When Ru(EtCp)2 adsorbed on bare Si0.5Ge0.5(100), with buckled dimers (p(2×2)) (coverage 0.82 per nm², intact) is calculated with r2SCAN+rVV10 (remark: partly dissociated, with a bond stretched by over 18%; one random arrangement of the alloy), the shortest bond from adsorbate Ru to surface Ge is 2.54 Å, the shortest bond from adsorbate C to surface Si is 2.01 Å, the largest change in Ru-C bond length on adsorption is 0.642 Å, the largest change in C-C bond length on adsorption is 0.077 Å and the largest change in C-H bond length on adsorption is 0.018 Å.